Calculations on P substituting for O (site 1 of 3) in Ba2Hf3O8 (C2/m) (1 in 16) with DFT-PBEsol yield a ΔE_sub of 6.42 eV.